Crystal & Space group & Theory & Remark & Formation energy [eV/atom] \\
\hline
Bi$_{3}$TaO$_{7}$ & P$\bar{1}$, no. 2 & DFT (PBEsol) & doubtful: it includes the strain energy of another functional's geometry & -1.81 \\
Ni$_{2}$TlAl & P4/mmm, no. 123 & MACE-MPA-0 (machine-learned potential) & - & -0.01 \\
ZrMoSe$_{5}$ & I4mm, no. 107 & SCAN & doubtful: it includes the strain energy of another functional's geometry & -0.30 \\
ordered Sn$_{0.875}$Si$_{0.125}$C & P3m1, no. 156 & WC & doubtful: it includes the strain energy of another functional's geometry & 1.01 \\